interstitial-type O defect near the boundary of non-crystalline HfO2 on non-crystalline InGaZn4O7 (0.3 Å into the amorphous HfO2 from interface 2, bonded to 1 O at charge +2, bonded to 1 Hf + 1 In + 1 Zn at charge -2) was studied in HSE06 hybrid DFT (remark: one site in one model; a metastable level; includes a wider rearrangement of the stack; the defect moves or rebonds away from this site; not converged with the cell's size; this method missed its lab check), where its transition level above valence band of amorphous InGaZn4O7 (0/-1) equals 2.33 eV, its transition level below conduction band of amorphous InGaZn4O7 (0/-1) equals 0.14 eV, its transition level above valence band of amorphous HfO2 (0/-1) equals 2.34 eV and its transition level below conduction band of amorphous HfO2 (0/-1) equals 3.21 eV.